Crystal & System & Method & Remark & Core-level Cl 2p3/2 binding-energy shift (relative to Cl bonded to W in gaseous WOCl4, after adding the adsorbate-free surface's work function) [eV] \\
\hline
pristine Co(0001) & Cl atom (in Cl3OW; bonded to W, and to 2 Co of the surface) of reacted WOCl4 (split into Cl3OW (on Co) and Cl (on Co)), adsorption density 1.19 nm⁻² & RPBE ΔSCF on r²SCAN+rVV10 geometries & not checked against measurements; other products may be lower & -2.19 \\